DFT results

Formula, Space group, System, Theory, Remark, Result
orthorhombic Ca3Pt2Rh2Ge4, Immm, "neutral Rh on the Ge site (3-fold site), 33 atoms/cell", HSE12s, -, DOS within ~0.4 eV of E_F 0.332 states/eV per atom
monoclinic Cu2VSeS3, Cm, -, rev-vdW-DF2, -, E_f -0.54 eV/atom
tetragonal AgAl8, I4/mmm, -, r2SCAN+SOC, -, DOS within ~0.2 eV of E_F 0.308 states/eV per atom
tetragonal Cu3AsS4, I-42m, "Br on the S site, 1 of 16 replaced", HSE06 hybrid DFT, -, DOS within ~0.4 eV of E_F 0.124 states/eV per atom
pyrite-type MgSe2, Pa-3, "Br on the Se site, 1 of 16 replaced", rSCAN, doubtful: it includes the strain energy of another functional's geometry, energy of substitution 0.00 eV
tetragonal LaPdIn4Ga2, P4/mmm, "neutral C interstitial defect, 32 atoms/cell", DFT (PBEsol), -, DOS within ~0.4 eV of E_F 0.337 states/eV per atom
monoclinic PdNi3GeSi3, Pm, -, PBEsol+DMFT, -, maximum long-time d-shell magnetic moment in the paramagnetic phase 0.036 μ_B; max. instantaneous d moment 0.981 μ_B
Ba2Sr7, P-3m1, "(0001) surface, 12.3 Å film", DFT (PBEsol), -, surface energy per unit area 0.47 J/m2